- clean (100) surface of TiN, reaction SiH3(nBu) → SiH2(nBu)* + H* (SiH3(nBu) = butylsilane), supercell area of 1.16 nm²: r²SCAN+rVV10 Bader charge of the reacting Ti atom at the transition state 1.82 e, Bader charge of the reacting Si atom at the transition state 1.71 e, Bader charge of the reacting H atom at the transition state -0.49 e